When Al₅Fe₃ (P4/mmm) (double counting: fixed, bands: pbesol, kelvin: 600) is calculated with PBEsol+DMFT at 600 K with a fixed double counting, paramagnetic, the gap in the paramagnetic DMFT spectral function is 0.0 eV, the mass renormalisation factor within DMFT is 1.45, the Sommerfeld constant per formula unit calculated within DMFT is 17.4 mJ/(mol K²), the DMFT long-time local moment along one axis in the paramagnetic state, maximum over sites is 0.33 Bohr magnetons and the highest DMFT-calculated instantaneous local moment along the quantization axis is 1.65 Bohr magnetons.
We ran PBEsol+DMFT at 600 K, paramagnetic on Nb₁₂CrO₁₀ (I4mm) (double counting: following, bands: pbesol, kelvin: 600) and found that its gap in the paramagnetic DMFT spectral function is 0.0 eV, its mass renormalisation factor within DMFT is 1.17, its Sommerfeld constant per formula unit calculated within DMFT is 29.4 mJ/(mol K²), its long-lived local magnetic moment (DMFT) is 0.41 Bohr magnetons and its instantaneous local moment from dynamical mean-field theory is 2.07 Bohr magnetons.
When LiTaMnH6 (F-43m) (double counting: fixed, bands: pbesol, kelvin: 600) is calculated with PBEsol+DMFT at 600 K with a fixed double counting, paramagnetic, the gap in the paramagnetic DMFT spectral function is 0.0 eV, the mass renormalisation factor within DMFT is 1.14, the Sommerfeld constant per formula unit calculated within DMFT is 14.8 mJ/(mol K²), the long-lived local magnetic moment (DMFT) is 0.29 Bohr magnetons and the highest DMFT-calculated instantaneous local moment along the quantization axis is 1.72 Bohr magnetons.
We ran PBEsol+DMFT at 600 K with a fixed double counting, paramagnetic on MnAl2 (I4/mmm) (double counting: fixed, bands: pbesol, kelvin: 600) and found that its gap in the paramagnetic DMFT spectral function is 0.0 eV, its mass renormalisation factor within DMFT is 2.84, its Sommerfeld constant per formula unit calculated within DMFT is 38.0 mJ/(mol K²), its DMFT long-time local moment along one axis in the paramagnetic state, maximum over sites is 1.47 Bohr magnetons and its highest DMFT-calculated instantaneous local moment along the quantization axis is 2.36 Bohr magnetons.
We ran r²SCAN+DMFT at 600 K with a fixed double counting, paramagnetic on SnCo₈Fe₇ (R-3m) and found that its gap in the paramagnetic DMFT spectral function is 0.0 eV, its highest DMFT-calculated instantaneous local moment along the quantization axis is 2.73 Bohr magnetons and its DMFT long-time local moment along one axis in the paramagnetic state, maximum over sites is 2.51 Bohr magnetons.
We ran PBEsol+DMFT at 600 K with a fixed double counting, paramagnetic on Ga₅Ru₆Nb (Cmmm) and found that its gap in the paramagnetic DMFT spectral function is 0.0 eV, its mass renormalisation factor within DMFT is 1.20, its Sommerfeld constant per formula unit calculated within DMFT is 22.7 mJ/(mol K²), its highest DMFT-calculated instantaneous local moment along the quantization axis is 1.64 Bohr magnetons and its DMFT long-time local moment along one axis in the paramagnetic state, maximum over sites is 0.10 Bohr magnetons.
We ran r²SCAN+DMFT at 600 K with a fixed double counting, paramagnetic on Al₂RhFe (I4/mmm) (double counting: fixed, bands: r2scan, kelvin: 600) and found that its gap in the paramagnetic DMFT spectral function is 0.0 eV, its DMFT long-time local moment along one axis in the paramagnetic state, maximum over sites is 0.56 Bohr magnetons and its highest DMFT-calculated instantaneous local moment along the quantization axis is 1.67 Bohr magnetons.
When VNb₂N₃ (P-6m2) (double counting: following, bands: r2scan, kelvin: 600) is calculated with r²SCAN+DMFT at 600 K, paramagnetic, the gap in the paramagnetic DMFT spectral function is 0.0 eV, the DMFT long-time local moment along one axis in the paramagnetic state, maximum over sites is 0.98 Bohr magnetons and the highest DMFT-calculated instantaneous local moment along the quantization axis is 1.97 Bohr magnetons.
When MnNb₃ (Pm-3n) (double counting: fixed, bands: pbesol, kelvin: 600) is calculated with PBEsol+DMFT at 600 K with a fixed double counting, paramagnetic, the gap in the paramagnetic DMFT spectral function is 0.0 eV, the mass renormalisation factor within DMFT is 1.45, the Sommerfeld constant per formula unit calculated within DMFT is 13.8 mJ/(mol K²), the DMFT long-time local moment along one axis in the paramagnetic state, maximum over sites is 0.90 Bohr magnetons and the highest DMFT-calculated instantaneous local moment along the quantization axis is 2.31 Bohr magnetons.
We ran r²SCAN+DMFT at 600 K with a fixed double counting, paramagnetic on CoMnB₂ (Pmc2₁) (double counting: fixed, bands: r2scan, kelvin: 600) and found that its gap in the paramagnetic DMFT spectral function is 0.0 eV, its long-lived local magnetic moment (DMFT) is 0.76 Bohr magnetons and its instantaneous local moment from dynamical mean-field theory is 2.04 Bohr magnetons.
We ran r²SCAN+DMFT at 600 K with a fixed double counting, paramagnetic on RhFe₃Y₂Ge₄ (Ibam) (double counting: fixed, bands: r2scan, kelvin: 600) and found that its gap in the paramagnetic DMFT spectral function is 0.0 eV, its DMFT long-time local moment along one axis in the paramagnetic state, maximum over sites is 1.13 Bohr magnetons and its highest DMFT-calculated instantaneous local moment along the quantization axis is 2.06 Bohr magnetons.
When CoFe₃Nd₂Si₄ (P4/nmm) (double counting: fixed, bands: r2scan, kelvin: 600) is calculated with r²SCAN+DMFT at 600 K with a fixed double counting, paramagnetic (remark: 4f levels left out; 4f moments left out), the gap in the paramagnetic DMFT spectral function is 0.0 eV, the DMFT long-time local moment along one axis in the paramagnetic state, maximum over sites is 1.09 Bohr magnetons and the highest DMFT-calculated instantaneous local moment along the quantization axis is 2.02 Bohr magnetons.
When MoBa₂N₃ (Cmce) (double counting: following, bands: r2scan, kelvin: 600) is calculated with r²SCAN+DMFT at 600 K, paramagnetic, the gap in the paramagnetic DMFT spectral function is 0.0 eV, the mass renormalisation factor within DMFT is 1.10, the DMFT long-time local moment along one axis in the paramagnetic state, maximum over sites is 0.10 Bohr magnetons and the highest DMFT-calculated instantaneous local moment along the quantization axis is 1.66 Bohr magnetons.
We ran PBEsol+DMFT at 600 K with a fixed double counting, paramagnetic on VTiCa₂N₄ (P4mm) (double counting: fixed, bands: pbesol, kelvin: 600) and found that its gap in the paramagnetic DMFT spectral function is 0.0 eV, its mass renormalisation factor within DMFT is 3.15, its Sommerfeld constant per formula unit calculated within DMFT is 26.4 mJ/(mol K²), its DMFT long-time local moment along one axis in the paramagnetic state, maximum over sites is 0.78 Bohr magnetons and its highest DMFT-calculated instantaneous local moment along the quantization axis is 1.69 Bohr magnetons.
We ran PBEsol+DMFT at 600 K with a fixed double counting, paramagnetic on Al₃Pd₂Fe (P-3m1) (double counting: fixed, bands: pbesol, kelvin: 600) and found that its gap in the paramagnetic DMFT spectral function is 0.0 eV, its mass renormalisation factor within DMFT is 3.02, its Sommerfeld constant per formula unit calculated within DMFT is 26.3 mJ/(mol K²), its DMFT long-time local moment along one axis in the paramagnetic state, maximum over sites is 1.25 Bohr magnetons and its highest DMFT-calculated instantaneous local moment along the quantization axis is 1.93 Bohr magnetons.
We ran PBEsol+DMFT at 600 K with a fixed double counting, paramagnetic on Pd₁₃Co₂Ti₅ (C2/m) (double counting: fixed, bands: pbesol, kelvin: 600) and found that its gap in the paramagnetic DMFT spectral function is 0.0 eV, its mass renormalisation factor within DMFT is 1.55, its Sommerfeld constant per formula unit calculated within DMFT is 37.4 mJ/(mol K²), its DMFT long-time local moment along one axis in the paramagnetic state, maximum over sites is 0.55 Bohr magnetons and its highest DMFT-calculated instantaneous local moment along the quantization axis is 1.62 Bohr magnetons.
We ran PBEsol+DMFT at 600 K with a fixed double counting, paramagnetic on Lu2Fe4GeSiC2 (Cm) and found that its gap in the paramagnetic DMFT spectral function is 0.0 eV, its mass renormalisation factor within DMFT is 1.59, its Sommerfeld constant per formula unit calculated within DMFT is 39.7 mJ/(mol K²), its highest DMFT-calculated instantaneous local moment along the quantization axis is 1.85 Bohr magnetons and its DMFT long-time local moment along one axis in the paramagnetic state, maximum over sites is 0.59 Bohr magnetons.
We ran PBEsol+DMFT at 600 K with a fixed double counting, paramagnetic on Co₃TcTh (P-6m2) (double counting: fixed, kelvin: 600) and found that its gap in the paramagnetic DMFT spectral function is 0.0 eV, its mass renormalisation factor within DMFT is 1.50, its Sommerfeld constant per formula unit calculated within DMFT is 25.3 mJ/(mol K²), its DMFT long-time local moment along one axis in the paramagnetic state, maximum over sites is 0.40 Bohr magnetons and its highest DMFT-calculated instantaneous local moment along the quantization axis is 1.72 Bohr magnetons.
When L12 TiCo3 (Pm-3m) (double counting: fixed, bands: r2scan, kelvin: 600) is calculated with r²SCAN+DMFT at 600 K with a fixed double counting, paramagnetic, the gap in the paramagnetic DMFT spectral function is 0.0 eV, the mass renormalisation factor within DMFT is 1.45, the Sommerfeld constant per formula unit calculated within DMFT is 13.8 mJ/(mol K²), the DMFT long-time local moment along one axis in the paramagnetic state, maximum over sites is 0.21 Bohr magnetons and the highest DMFT-calculated instantaneous local moment along the quantization axis is 1.59 Bohr magnetons.
We ran PBEsol+DMFT at 600 K with U = 4 eV and a fixed double counting, paramagnetic on FeTa₂B₂ (P4/mbm) (u: 4.0, double counting: fixed, bands: pbesol, kelvin: 600) and found that its gap in the paramagnetic DMFT spectral function is 0.0 eV, its DMFT long-time local moment along one axis in the paramagnetic state, maximum over sites is 1.39 Bohr magnetons and its highest DMFT-calculated instantaneous local moment along the quantization axis is 2.07 Bohr magnetons.
When MnMo₃C₂ (Pc) (double counting: fixed, bands: r2scan, kelvin: 600) is calculated with r²SCAN+DMFT at 600 K with a fixed double counting, paramagnetic, the gap in the paramagnetic DMFT spectral function is 0.0 eV, the long-lived local magnetic moment (DMFT) is 1.72 Bohr magnetons and the instantaneous local moment from dynamical mean-field theory is 2.57 Bohr magnetons.
When Nb2Te (P4/nmm) is calculated with PBEsol+DMFT at 600 K with a fixed double counting, paramagnetic, the gap in the paramagnetic DMFT spectral function is 0.0 eV, the mass renormalisation factor within DMFT is 1.10, the Sommerfeld constant per formula unit calculated within DMFT is 7.0 mJ/(mol K²), the highest DMFT-calculated instantaneous local moment along the quantization axis is 1.75 Bohr magnetons and the DMFT long-time local moment along one axis in the paramagnetic state, maximum over sites is 0.14 Bohr magnetons.
When VO (Pmmn) (double counting: following, kelvin: 600) is calculated with r²SCAN+DMFT at 600 K, paramagnetic, the gap in the paramagnetic DMFT spectral function is 2.4 eV, the DMFT long-time local moment along one axis in the paramagnetic state, maximum over sites is 2.85 Bohr magnetons and the highest DMFT-calculated instantaneous local moment along the quantization axis is 2.93 Bohr magnetons.
When CoRu2 (P-3m1) (double counting: fixed, bands: pbesol, kelvin: 600) is calculated with PBEsol+DMFT at 600 K with a fixed double counting, paramagnetic, the gap in the paramagnetic DMFT spectral function is 0.0 eV, the mass renormalisation factor within DMFT is 1.96, the Sommerfeld constant per formula unit calculated within DMFT is 24.4 mJ/(mol K²), the DMFT long-time local moment along one axis in the paramagnetic state, maximum over sites is 0.89 Bohr magnetons and the highest DMFT-calculated instantaneous local moment along the quantization axis is 1.67 Bohr magnetons.